Al2InNP2 in P3m1, P = 16 GPa; r²SCAN (remark: without LO-TO splitting); top zone-centre optical mode: 783 cm⁻¹